crystal	space group	case	method	remark	result
CdMn3Te4	P-3m1	-	PET-OMat-S (machine-learned potential)	not the ground state	formation energy -0.14 eV per atom
CoAg	R-3m	(11-20) facet, 9.5 Å slab	revPBE	-	computed E_gap 0.00 eV